vacancy on the Ga site near the interface of Al2O3 and In0.5Ga0.5As (110), 1.0 Å into the In0.5Ga0.5As from interface 1, the upper (110) face of In0.5Ga0.5As against Al2O3, site bonded to 3 As + 1 O | HSE06 (remark: one site in one model; the defect moves or rebonds away from this site; includes a wider rearrangement of the stack; not converged with the cell's size; this method missed its lab check) | Et − Ev (+1/-1), In0.5Ga0.5As 0.27 eV | conduction band minimum of In0.5Ga0.5As minus the (+1/-1) charge transition level 0.25 eV | trap energy ET − EV for the +1/-1 transition, with respect to the a-Al2O3 valence band 4.36 eV | trap depth below the conduction band of amorphous Al2O3, +1/-1 transition 1.07 eV